Computed values

Crystal & Method & Remark & Result & measured \\
\hline
In0.0625Ga0.9375As/Al0.4375Ga0.5625As0.625P0.375 heterostructure, pseudomorphic on GaAs(001) & HSE06+SOC & - & conduction band lineup (Al0.4375Ga0.5625As0.625P0.375 measured from In0.0625Ga0.9375As) 0.290 eV; valence band lineup (In0.0625Ga0.9375As measured from Al0.4375Ga0.5625As0.625P0.375) 0.392 eV; theoretical energy gap of In0.0625Ga0.9375As 1.19 eV; theoretical energy gap of Al0.4375Ga0.5625As0.625P0.375 1.87 eV & - \\
Au3Nb on amorphous ZrO2 & r²SCAN with HSE06 band edges & a learned potential made the glass; doubtful & hole injection barrier 3.41 eV & - \\
P-62m NaO(0001) on P63/mmc MoTe2(0001) & r²SCAN+rVV10 with HSE06 band edges & - & valence band lineup (NaO measured from MoTe2) 0.146 eV; conduction band lineup (NaO measured from MoTe2) 2.91 eV & - \\
Fm-3m Au(111) on R-3m KLaTe2(10-14) & r²SCAN+rVV10 & - & minimum interfacial distance 2.88 angstrom; interface dipole 1.55 eV & - \\
In0.125Al0.625Ga0.25N/GaN heterostructure, pseudomorphic on GaN(0001) & HSE06+SOC & - & conduction band lineup (GaN measured from In0.125Al0.625Ga0.25N) -0.333 eV; theoretical energy gap of In0.125Al0.625Ga0.25N 3.82 eV; theoretical energy gap of GaN 3.22 eV & - \\
cubic Ag2O (100) on top of TiO2 (100) (P42/mnm) & r²SCAN+rVV10 with HSE06 band edges & - & valence band lineup (Ag2O measured from TiO2) 1.00 eV; conduction band lineup (Ag2O measured from TiO2) -1.34 eV & - \\
fcc Cu (110)/hexagonal CdSe (11-20) stack & r²SCAN+rVV10 with HSE06 band edges & this method failed a lab check: a barrier's change between two metals on one substrate & electron injection barrier -0.173 eV; hole injection barrier 1.63 eV & Cu on CdSe: Schottky barrier for electrons 0.33 eV (300 K, n-type) \\
Fm-3m Ag(111) on Immm Na2PtO2(001) & r²SCAN+rVV10 & this method failed a lab check: work of separation & work per unit area to separate the interface into two free surfaces 0.667 J/m2 & - \\
Al0.75Ga0.25As0.875P0.125/In0.1875Al0.8125As0.3125P0.6875 on GaAs0.3125P0.6875(001) & HSE06+SOC & - & conduction band lineup (In0.1875Al0.8125As0.3125P0.6875 measured from Al0.75Ga0.25As0.875P0.125) -0.131 eV; valence band lineup (Al0.75Ga0.25As0.875P0.125 measured from In0.1875Al0.8125As0.3125P0.6875) 0.315 eV; theoretical energy gap of Al0.75Ga0.25As0.875P0.125 1.76 eV; theoretical energy gap of In0.1875Al0.8125As0.3125P0.6875 1.94 eV & - \\
cubic LaMg (110) grown on tetragonal ZnGeAs2 (110) & r²SCAN+rVV10 & - & minimum interfacial distance 2.76 angstrom; interface dipole -1.16 eV & - \\
Fm-3m Cu(100) on Pca21 CoAsS(100), fit 4 & r²SCAN+rVV10 & this method failed a lab check: work of separation & work per unit area to separate the interface into two free surfaces 2.04 J/m2 & - \\
LaScO3/KTa0.5Sb0.5O3 heterostructure, pseudomorphic on GdScO3(001) & a dielectric-dependent hybrid+SOC & - & valence band lineup (LaScO3 measured from KTa0.5Sb0.5O3) 0.583 eV; theoretical energy gap of LaScO3 6.21 eV; theoretical energy gap of KTa0.5Sb0.5O3 5.16 eV & - \\
tetragonal CuInS2 (101) on top of tetragonal GeO2 (110) & r²SCAN+rVV10 with HSE06 band edges & - & valence band lineup (CuInS2 measured from GeO2) 3.08 eV; conduction band lineup (CuInS2 measured from GeO2) 0.521 eV & - \\
bilayer with PtTe2 on top of WTeSe & r²SCAN+rVV10 with HSE06 band edges & - & conduction band lineup (PtTe2 measured from WTeSe) -0.0482 eV & - \\
1L-HfSe2/TiC (100) interface & r²SCAN+rVV10 with HSE06 band edges & this method failed a lab check: a barrier's change between two contacts, against spectra & electron injection barrier 0.234 eV; hole injection barrier 0.902 eV & - \\
cubic SiC2N4 (111) on top of trigonal GaAsO4 (0001) & r²SCAN+rVV10 with HSE06 band edges & - & valence band lineup (SiC2N4 measured from GaAsO4) 2.00 eV; conduction band lineup (SiC2N4 measured from GaAsO4) 2.26 eV & - \\
bilayer Zr5As2Te4 & r²SCAN+rVV10 & - & interlayer normal stiffness 44.0 GPa/nm; shear stiffness 16.8 GPa/nm; gap between the layers' outermost nuclei 3.26 angstrom & - \\
orthorhombic ZrGe2 (010)/cubic LaP (100) stack & r²SCAN+rVV10 with HSE06 band edges & this method failed a lab check: a barrier's change between two metals on one substrate & electron injection barrier -0.456 eV; hole injection barrier 0.530 eV & - \\
bilayer with PtTeSe on top of PdSe2 & r²SCAN+rVV10 & - & interlayer binding energy 16.6 meV/Å^2; vdW gap width 3.15 angstrom; interface dipole 0.144 eV & - \\
Sr0.5Pb0.5HfO3/BaZrO3 heterostructure, pseudomorphic on BaZrO3(001) & a dielectric-dependent hybrid+SOC & this method failed a lab check: barrier for electrons & conduction band lineup (BaZrO3 measured from Sr0.5Pb0.5HfO3) -0.131 eV & - \\
cubic ScPtSb (110) on top of cubic Si (100), lattice match 3 & r²SCAN+rVV10 with HSE06 band edges & - & valence band lineup (ScPtSb measured from Si) 0.669 eV; conduction band lineup (ScPtSb measured from Si) 0.331 eV & - \\
hexagonal Zn (0001) grown on cubic SrO (100) & r²SCAN+rVV10 & this method failed a lab check: work of separation & work per unit area to separate the interface into two free surfaces 0.751 J/m2 & - \\
face-centered cubic Al (100) grown on triclinic Bi4O7 (100) & r²SCAN+rVV10 & - & minimum interfacial distance 1.73 angstrom; interface dipole -0.133 eV & - \\
post-perovskite CaPtO3 (010) grown on hexagonal MoTe2 (0001) & r²SCAN+rVV10 & - & work per unit area to separate the interface into two free surfaces 0.709 J/m2; minimum interfacial distance 3.27 angstrom; interface dipole -2.30 eV & - \\